[r2SCAN] Ni2SiP (Pmmn): imaginary dielectric function ε_2 (interband only) at 3 eV = 9.8, imaginary dielectric function ε_2 (interband only) at 5 eV = 13
[r2SCAN] LaAs2P3 (P21/m): imaginary dielectric function ε_2 (interband only) at 0.5 eV = 0.49, imaginary dielectric function ε_2 (interband only) at 0.75 eV = 0.98, imaginary dielectric function ε_2 (interband only) at 1 eV = 1.6, imaginary dielectric function ε_2 (interband only) at 1.25 eV = 2.9, imaginary dielectric function ε_2 (interband only) at 1.5 eV = 4.8, imaginary dielectric function ε_2 (interband only) at 2 eV = 10
[r2SCAN] SrMg2Au4Zn (R-3m): imaginary dielectric function ε_2 (interband only) at 3 eV = 7.4, imaginary dielectric function ε_2 (interband only) at 5 eV = 2.9
[r2SCAN] CaRhAs (I4/mmm): imaginary dielectric function ε_2 (interband only) at 3 eV = 8.7, imaginary dielectric function ε_2 (interband only) at 5 eV = 8.7